{"compound": "orthorhombic strontium hydroxide fluoride", "space_group": "Pmn21, #31", "method": "r²SCAN", "effective mass of electrons [m_e]": 0.51}